Computed values

Within ωB97M-V/SMD//B3LYP-D4 with no outer waters, [RuO2(C2H3O2)(OH)(H2O)] (solvent: water) (trigonal bipyramidal, triplet, ligand bound by 1 carboxyl O; ligand, in any protonation state: acetate) is found to have a Nα − Nβ on Ru of 0.89.